{"compound": "an O vacancy with added H near the interface of amorphous SiO2 on amorphous InGaZnO4 (model 2)", "system": "1.7 Å into the amorphous SiO2 from interface 1", "method": "DFT (r2SCAN)", "remark": "one site in one model; the passivant doesn't stay bonded at the defect; this method missed its lab check", "O-H bond length (charge state +3) [Å]": 0.975, "harmonic O-H stretch wavenumber (charge state +3) [cm-1]": 3580, "anharmonic O-H stretch wavenumber (charge state +3) [cm-1]": 3385, "harmonic O-D stretch wavenumber (charge state +3) [cm-1]": 2606, "anharmonic O-D stretch wavenumber (charge state +3) [cm-1]": 2502}
{"compound": "Sn_Ga with added H near the a-Al2O3/a-InGaZnO4 interface", "system": "2.5 Å from interface 1 on the amorphous InGaZnO4 side", "method": "DFT (r2SCAN)", "remark": "one site in one model; this method missed its lab check", "O-H bond length (charge state +2) [Å]": 0.976, "harmonic O-H stretch wavenumber (charge state +2) [cm-1]": 3508, "anharmonic O-H stretch wavenumber (charge state +2) [cm-1]": 3266, "harmonic O-D stretch wavenumber (charge state +2) [cm-1]": 2554, "anharmonic O-D stretch wavenumber (charge state +2) [cm-1]": 2426}